Calculated properties

Within transition-state theory on ωB97M-V//r²SCAN+rVV10, the reaction O-H* + Hf(OtBu)4 → O-Hf(OtBu)3* + tBuOH (Hf(OtBu)4 = tetrakis(tert-butoxo)hafnium) on amorphous HfO2 with 6.7×10¹⁴ OH/cm² (2.39 nm² supercell, gas pressure 10 Pa) (remark: r2SCAN+rVV10 missed its lab check on sticking probabilities; includes a surface proton's move; one patch of a glass that a learned potential made) is found to have a log10 kr (reverse reaction, kr in s⁻¹) at 250 °C of 11.2.

Within transition-state theory on optB88-vdW//r²SCAN+rVV10, the reaction N-H* + SiH2I2 → N-SiH2I* + HI on non-crystalline Si3N4 with 4.3 surface NH2 and 4.3 surface NH per square nanometer (1.16 nm² supercell, gas pressure 10 Pa) (remark: r2SCAN+rVV10 missed its lab check on sticking probabilities; its edge-sharing tetrahedra may be unusually reactive; one patch of a glass that a learned potential made; the adsorbed by-product has given its proton to another atom; the slab has a lower form) is found to have a log10 kr (reverse reaction, kr in s⁻¹) at 250 °C of 3.5.

Within transition-state theory on r²SCAN+rVV10, the reaction O-H* + InMe3 → O-InMe2* + CH4 (InMe3 = trimethylindium) on amorphous Al2O3 with 7.2×10¹⁴ OH/cm² (1.11 nm² supercell, gas pressure 10 Pa) (remark: this method missed its lab check on sticking probabilities; one patch of a glass that a learned potential made; the slab has a lower form; with estimated vibrations) is found to have a log10 kr (reverse reaction, kr in s⁻¹) at 250 °C of -2.8 and a log10 of the fraction of impinging molecules that react at 250 °C of 0.0.

Within transition-state theory on r²SCAN+rVV10, the reaction MoO2Cl2 → MoOCl2* + O* at a full inhibitor layer of methanethiol (bound by MeSH → CH3S* + ½ H2; 7.8 per nm²), less one molecule per cell, on bare molybdenum(110) (1.54 nm² supercell, gas pressure 10 Pa) (remark: not checked against measurements; a higher saddle may lie on the way; the inhibitors move aside, over an unknown barrier; with estimated vibrations) is found to have a log10 kr (reverse reaction, kr in s⁻¹) at 400 °C of 11.2 and a base-10 logarithm of the per-site forward rate in s⁻¹ at 400 °C, assuming no reverse reaction of 4.2.

The reaction Ru(dmpd)2 → C14H21Ru* + H* (by C-H scission; Ru(dmpd)2 = bis(2,4-dimethylpentadienyl)ruthenium) at a full inhibitor layer of bis(dimethylamino)dimethylsilane (bound by SiMe2(NMe2)2 → SiC6H17N2* + ½ H2; 1.9 per nm²), less one molecule per cell, on bare ruthenium(0001) (1.57 nm² supercell, gas pressure 10 Pa) was studied in transition-state theory on rev-vdW-DF2//r²SCAN+rVV10 (remark: not checked against measurements; a higher saddle may lie on the way; a spectator ligand has slipped on or left its metal; an unconfirmed saddle; the inhibitors move aside, over an unknown barrier; with estimated vibrations), where its log10 kr (reverse reaction, kr in s⁻¹) at 250 °C equals 10.4 and its log10 of the fraction of impinging molecules that react at 250 °C equals 0.0.

Within transition-state theory on r²SCAN+rVV10, the reaction MoCp2H2 → MoH(C5H5)2* + H* (MoCp2H2 = bis(cyclopentadienyl)dihydridomolybdenum) at a full inhibitor layer of acetylacetone (enol) (bound by Hacac → C5H7O2* + ½ H2; 2.7 per nm²), less one molecule per cell, on bare tungsten(110) (1.48 nm² supercell, gas pressure 10 Pa) (remark: not checked against measurements; an unconfirmed saddle; with estimated vibrations) is found to have a log10 kr (reverse reaction, kr in s⁻¹) at 250 °C of 12.4 and a log10 of the fraction of impinging molecules that react at 250 °C of 0.0.

Within transition-state theory on r²SCAN+rVV10, the reaction MoO2Cl2 → MoO2Cl2* (between the inhibitors) at a full inhibitor layer of pivalic acid (bound by tBuCOOH → C5H9O2* + ½ H2; 3.9 per nm²), less one molecule per cell, on bare TiN(100) (1.78 nm² cell, gas at 10 Pa) (remark: not checked against measurements; from a constrained structure, not a true saddle; the top may be a constrained point on the way into the layer; with estimated vibrations) is found to have a log10 kr (reverse reaction, kr in s⁻¹) at 400 °C of -5.4 and a log10 of the fraction of impinging molecules that react at 400 °C of -2.0.

Within transition-state theory on ωB97M-V//r²SCAN+rVV10, the reaction [C4H9O3P]H* + Hf(MeCp)2Me(OMe) → [C4H9O3P]Hf(MeCp)2(OMe)* + CH4 (Hf(MeCp)2Me(OMe) = methoxo(methyl)bis(methylcyclopentadienyl)hafnium) at a full inhibitor layer of butylphosphonic acid (bound by BuPO3H2 + OH* → PC4H10O3* + H2O; 3.4 per nm²) on amorphous SiO2 with 4.1×10¹⁴ OH/cm² (1.45 nm² supercell, gas pressure 10 Pa) (remark: not checked against measurements; a spectator ligand has slipped on or left its metal; from a constrained structure, not a true saddle; one patch of a glass that a learned potential made; the slab has a lower form; the top may be a constrained point on the way into the layer; with estimated vibrations) is found to have a log10 kr (reverse reaction, kr in s⁻¹) at 250 °C of -11.7.

The reaction MoCl5 → MoCl4* + Cl* at a full inhibitor layer of acetic acid (bound by AcOH + OH* → C2H3O2* + H2O; 4.5 per nm²) on hydroxylated monoclinic ZrO2(-111), with 4.5 bridging OH per nm² (1.33 nm² cell, gas at 10 Pa) was studied in transition-state theory on optB88-vdW//r²SCAN+rVV10 (remark: not checked against measurements; a higher saddle may lie on the way; a surface atom is drawn up, over an unknown barrier; an unconfirmed saddle; other bonds change too; with estimated vibrations), where its log10 kr (reverse reaction, kr in s⁻¹) at 400 °C equals 0.2.

The reaction C6H13S* + H2 → HexSH + H* at a full inhibitor layer of hexanethiol (bound by HexSH → C6H13S* + ½ H2; 6.1 per nm²) on bare Cu(111) (1.48 nm² cell, gas at 10 Pa) was studied in transition-state theory on rev-vdW-DF2//r²SCAN+rVV10 (remark: r2SCAN+rVV10 missed its lab check on layers' densities and losses; a higher saddle may lie on the way), where its log10 kr (reverse reaction, kr in s⁻¹) at 250 °C equals 7.5 and its log10 of the fraction of impinging molecules that react at 250 °C equals -13.4.